Calculated properties

| Compound | System | Theory | Remark | Result |
|---|---|---|---|---|
| low-density amorphous InGaZnO₄ (5.24 g/cm³) | Ga atom (neighbours O at 1.81, 1.81, 1.85 and 1.94 Å; nearest metal Zn at 3.02 Å; 2.34 Å from the defect) at interstitial H (charge +1; as a hydroxyl; nearest metals Ga at 2.3 Å, Zn at 2.6 Å, In at 2.6 Å, Zn at 3.1 Å and Zn at 3.4 Å) | HSE06 ΔSCF on r2SCAN geometries | not checked against measurements; a learned potential made the glass; without the cell's charged background, about 0.2 eV higher per unit of positive charge | Ga 2p core-level shift (CLS) from the mean Ga binding energy in the pristine film -0.02 eV |
| beta-gallium sesquioxide | H–O defect pair (Hᵢ–Oᵢ), charge -1, atom: Ga with 5 O at 1.88 to 1.94 Å, 1.9 Å from the defect | r2SCAN ΔSCF | such values missed their lab check, which had only other elements | Ga 2p XPS chemical shift vs. the equivalent site in the defect-free crystal -0.82 eV; Ga 2p core-level binding energy shift relative to the average over Ga sites in the perfect crystal -0.78 eV; initial-state contribution to the Ga 2p core-level shift relative to the same site in the perfect crystal -0.86 eV; final-state term of the Ga 2p CLS (referenced to the equivalent site in the defect-free bulk) 0.04 eV |